RPBE//r2SCAN+rVV10 gives the reaction O-Al(NMe2)2* + H2O → O-Al(NMe2)(OH)* + HNMe2 (co-reactant's ligand exchange; following O-H* + Al(NMe2)3 → O-Al(NMe2)2* + HNMe2; the grafted Al is bonded to one O and one OH of the surface) on α-cristobalite SiO₂(101) surface with 4.9 single silanol groups/nm² (1.63 nm² surface cell) (remark: not checked against measurements; includes a rearrangement of the surface) an adsorption energy before reaction (negative if bound) of -0.42 eV.